Simulation summary

- ordered Rb0.5Li0.5Br (Immm, #71), under uniaxial strain of -0.75% in the [100] direction: r2SCAN unit-cell parameter a 4.271 angstrom, cell parameter along the b axis 7.532 angstrom, unit cell dimension c 15.63 angstrom, calculated density 3.332 g/cm³, average distance from each atom to its closest neighbor 2.753 angstrom, minimum first-shell coordination distance d<sub>min</sub> of Br 2.503 angstrom
- MoReS<sub>3</sub>Te (P3m1, trigonal), 3 GPa: r²SCAN+D3(BJ) unit-cell parameter a 3.171 angstrom, unit cell dimension c 12.54 angstrom, calculated density 7.693 g/cm³, average distance from each atom to its closest neighbor 2.441 angstrom, minimum first-shell coordination distance d<sub>min</sub> of Re 2.340 angstrom, distance from Re to its farthest first-shell neighbor 2.340 angstrom
- AsCaP<sub>3</sub>Pd<sub>2</sub> (Imm2, orthorhombic): r2SCAN unit-cell parameter a 5.456 angstrom, cell parameter along the b axis 7.065 angstrom, unit cell dimension c 7.201 angstrom, calculated density 5.035 g/cm³, average distance from each atom to its closest neighbor 2.377 angstrom, minimum first-shell coordination distance d<sub>min</sub> of Pd 2.368 angstrom
- PNO2F6 (C2/m), at 3 GPa: HSE06+D3 (remark: doubtful: two programs disagree under rVV10) unit-cell parameter a 8.370 angstrom, minimum first-shell coordination distance d<sub>min</sub> of N 1.121 angstrom, distance from N to its farthest first-shell neighbor 1.121 angstrom, relative change in volume ΔV/V<sub>0</sub> -10.42 %
- 9R perovskite BaO<sub>3</sub>Si, ε_[1-100] = -1.5%, uniaxial: r2SCAN unit-cell parameter a 5.497 angstrom, unit cell dimension c 19.99 angstrom, calculated density 6.036 g/cm³, average distance from each atom to its closest neighbor 1.999 angstrom, minimum first-shell coordination distance d<sub>min</sub> of Si 1.788 angstrom, distance from Si to its farthest first-shell neighbor 1.865 angstrom [lab value: unstrained BaO3Si (orthorhombic, P212121): density 4.399 g/cm³ (298 K)]
- AlBInP<sub>3</sub> (Cm, monoclinic), ε_[010] = +1.2%, uniaxial: PBEsol unit-cell parameter a 12.38 angstrom, cell parameter along the b axis 3.699 angstrom, unit cell dimension c 5.385 angstrom, calculated density 3.666 g/cm³, average distance from each atom to its closest neighbor 2.147 angstrom, minimum first-shell coordination distance d<sub>min</sub> of Al 2.346 angstrom
- GeS<sub>2</sub> (Cmc2<sub>1</sub>, orthorhombic): r²SCAN+rVV10 unit-cell parameter a 3.412 angstrom, cell parameter along the b axis 5.907 angstrom, unit cell dimension c 11.81 angstrom, calculated density 3.815 g/cm³, average distance from each atom to its closest neighbor 2.404 angstrom, average bond length from S to its 3 closest atoms 2.405 angstrom [lab value: GeS2 (orthorhombic, Fdd2): density 3.01 g/cm³]
- TaAu3 (P4/mmm): r2SCAN unit-cell parameter a 2.933 angstrom, unit cell dimension c 8.113 angstrom, calculated density 18.37 g/cm³, average distance from each atom to its closest neighbor 2.876 angstrom, shortest interatomic distance involving Au 2.857 angstrom
- K2OsO2Cl4 (I4/mmm): HSE06 unit-cell parameter a 7.130 angstrom, unit cell dimension c 8.846 angstrom, calculated density 3.266 g/cm³, average distance from each atom to its closest neighbor 2.382 angstrom, avg. NN distance (Cl) 2.392 angstrom [lab value: a = 7, c = 8.77 Å (S1_2), density 3.42 g/cm³]
- Ca<sub>4</sub>PbTe<sub>5</sub> (I4/mmm, tetragonal), 2 GPa: r2SCAN unit-cell parameter a 4.471 angstrom, unit cell dimension c 31.63 angstrom, calculated density 5.282 g/cm³, average distance from each atom to its closest neighbor 3.144 angstrom, minimum first-shell coordination distance d<sub>min</sub> of Te 3.133 angstrom, distance from Te to its farthest first-shell neighbor 3.211 angstrom
- AsBi<sub>2</sub>La (C2/m, monoclinic): PBEsol unit-cell parameter a 6.472 angstrom, cell parameter along the b axis 6.500 angstrom, unit cell dimension c 5.168 angstrom, calculated density 9.652 g/cm³, average distance from each atom to its closest neighbor 3.236 angstrom, average bond length from As to its 12 closest atoms 3.384 angstrom
- HLuTe (P-6m2, hexagonal): r2SCAN unit-cell parameter a 3.914 angstrom, unit cell dimension c 4.146 angstrom, calculated density 9.165 g/cm³, average distance from each atom to its closest neighbor 2.529 angstrom, average bond length from Te to its 12 closest atoms 3.067 angstrom
- BGaIn<sub>2</sub>P<sub>2</sub>Sb<sub>2</sub> (Pmm2, orthorhombic): r2SCAN unit-cell parameter a 3.981 angstrom, cell parameter along the b axis 8.222 angstrom, unit cell dimension c 5.953 angstrom, calculated density 5.246 g/cm³, average distance from each atom to its closest neighbor 2.366 angstrom
- Ca3PbS4 (P4/mmm), at 6 GPa: r2SCAN unit-cell parameter a 3.975 angstrom, unit cell dimension c 11.24 angstrom, calculated density 4.261 g/cm³, average distance from each atom to its closest neighbor 2.774 angstrom, minimum first-shell coordination distance d<sub>min</sub> of Pb 2.811 angstrom, distance from Pb to its farthest first-shell neighbor 2.880 angstrom
- NbSi<sub>2</sub>TaY<sub>2</sub> (P-4m2, tetragonal): r2SCAN unit-cell parameter a 4.010 angstrom, unit cell dimension c 7.740 angstrom, calculated density 6.775 g/cm³, average distance from each atom to its closest neighbor 2.806 angstrom
- Ge<sub>4</sub>Sn (R3m, rhombohedral), 3 GPa: r2SCAN unit-cell parameter a 4.086 angstrom, unit cell dimension c 50.13 angstrom, calculated density 5.624 g/cm³, average distance from each atom to its closest neighbor 2.471 angstrom, minimum first-shell coordination distance d<sub>min</sub> of Ge 2.420 angstrom, distance from Ge to its farthest first-shell neighbor 2.614 angstrom